r2SCAN+rVV10 predicts that the reaction AlMe2(OiPr) → AlMe(OiPr)* + Me* (dissociative adsorption) on bare α-Al2O3(0001) (1.37 nm² supercell) (remark: charges from the smooth valence density) has a total Bader charge of the atoms that came from the gas (with the products adsorbed) of 0.09 e.
G0W0@ωB97X-D3(BJ)//ωB97X-D3(BJ) gives gaseous InH2(OSiMe3) (name: dihydrido(trimethylsiloxo)indium) (remark: not checked against measurements) a binding energy of occupied level 8 (counted from the highest, with levels of like energy grouped) of 14.5 eV, a binding energy of occupied level 9 (counted from the highest, with levels of like energy grouped) of 15.9 eV, a binding energy of occupied level 10 (counted from the highest, with levels of like energy grouped) of 21.8 eV, a binding energy of occupied level 11 (counted from the highest, with levels of like energy grouped) of 22.6 eV, a binding energy of occupied level 12 (counted from the highest, with levels of like energy grouped) of 24.8 eV and a binding energy of occupied level 13 (counted from the highest, with levels of like energy grouped) of 25.1 eV.
RPBE//r2SCAN+rVV10 predicts that the reaction O-H* + SiH3(NiPr2) → O-SiH3* + HNiPr2 (first ligand exchange) on β-Ga2O3(010) terminated by 5.8 singly coordinated and 5.8 bridging OH per nm² (1.37 nm² supercell) (remark: not checked against measurements; other bonds change too) has a reaction energy (from the separated reactants to the separated products) of -0.43 eV, a reaction energy (from the separated reactants to the adsorbed products, before desorption) of -0.13 eV and a desorption energy of the gaseous product of -0.30 eV.
RPBE predicts that a Pd adatom on Ag(111) (unreacted on the surface) (remark: the same calculation in r2SCAN+rVV10 missed its lab check) has a binding energy against the free atom (positive if bound) of 2.07 eV.